DFT results

Calculations on a Se_Si center in zincblende Si₀.₅Ge₀.₅ (an ordered alloy, charge +1, spin 1/2, about Td symmetry, nucleus: Ge with 4 Si at 2.40 Å, 7.69 Å from the atom with the most spin, mean of 12 alike) with DFT-HSE06 (remark: the isotropic part lacks core polarization) yield an isotropic ⁷³Ge hyperfine constant of -1.60 MHz and a ⁷³Ge dipolar hyperfine constant T (A∥ = a_iso + 2T) of -0.10 MHz. With DD-PBE0 on HSE06 geometries, we obtain for the S_Ge-V_Ge associate in diamond-cubic germanium (Fd-3m, cubic) (at the measured lattice, charge +1, spin 1/2, about Cs symmetry, nucleus: Ge with 4 Ge at 2.44 to 2.48 Å, 2.48 Å from the atom with the most spin, mean of 2 alike) (remark: probably depends on the cell's size; sensitive to the k-mesh; rough, as it's sensitive to the k-mesh; the isotropic part lacks core polarization) an isotropic ⁷³Ge hyperfine constant of -7.04 MHz and a ⁷³Ge dipolar hyperfine constant T (A∥ = a_iso + 2T) of -2.14 MHz. With r2SCAN on HSE06 geometries, we obtain for a Mg_Ge center in α-quartz germanium dioxide (charge -1, spin 1/2, about C2 symmetry, nucleus: Ge with 4 O at 1.74 to 1.76 Å, 1.74 Å from the atom with the most spin, mean of 2 alike) (remark: the isotropic part lacks core polarization) an isotropic ⁷³Ge hyperfine constant of 15.8 MHz and a ⁷³Ge dipolar hyperfine constant T (A∥ = a_iso + 2T) of -0.20 MHz. Calculations on a Ge_P center in ZB indium phosphide (charge 0, spin 1/2, about C1 symmetry, nucleus: Ge with 4 In at 2.57 to 2.70 Å, part of the defect and with the most spin) with DD-PBE0 on HSE06 geometries (remark: sensitive to the k-mesh; the isotropic part lacks core polarization) yield an isotropic ⁷³Ge hyperfine constant of 6.71 MHz and a ⁷³Ge dipolar hyperfine constant T (A∥ = a_iso + 2T) of -14.0 MHz. With DFT-HSE06, we obtain for the Ge_Si-Ge_Si associate in beta-silicon nitride (P6₃/m, hexagonal) (charge -1, spin 1/2, about C1 symmetry, nucleus: Ge with 4 N at 1.81 to 1.83 Å, part of the defect, 3.2 Å from the atom with the most spin) (remark: this charge is never the stable one; the isotropic part lacks core polarization) an isotropic ⁷³Ge hyperfine constant of -0.04 MHz and a ⁷³Ge dipolar hyperfine constant T (A∥ = a_iso + 2T) of -0.15 MHz. Calculations on the Ca_Y-Ge_Y associate in cubic yttrium oxide (Ia-3, cubic) (charge +2, spin 1, on the Y site with 6 O at a mean 2.28 Å and the Y site with 6 O at a mean 2.28 Å, about C1 symmetry, nucleus: Ge with 4 O at 1.78 to 1.80 Å, part of the defect, 2.91 Å from the atom with the most spin) with DD-PBE0 on HSE06 geometries (remark: the isotropic part lacks core polarization) yield an isotropic ⁷³Ge hyperfine constant of 0.96 MHz and a ⁷³Ge dipolar hyperfine constant T (A∥ = a_iso + 2T) of -0.03 MHz. With r2SCAN on HSE06 geometries, we obtain for Ca on Al's site next to Ge on Al's site in alpha-Al2O3 (R-3c) (charge +1, spin 1/2, about C1 symmetry, nucleus: Ge with 6 O at 1.88 to 1.92 Å, part of the defect, 5.3 Å from the atom with the most spin) (remark: the isotropic part lacks core polarization) an isotropic ⁷³Ge hyperfine constant of 0.24 MHz and a ⁷³Ge dipolar hyperfine constant T (A∥ = a_iso + 2T) of -0.03 MHz. Calculations on a Ge_La center in A-type lanthanum oxide (charge -2, spin 1/2, about C1 symmetry, nucleus: Ge with 2 O at 1.94 to 1.98 Å and 1 La at 3.25 Å, part of the defect and with the most spin) with PBEsol on HSE06 geometries (remark: this charge is never the stable one; the isotropic part lacks core polarization) yield an isotropic ⁷³Ge hyperfine constant of 28.9 MHz and a ⁷³Ge dipolar hyperfine constant T (A∥ = a_iso + 2T) of -22.7 MHz.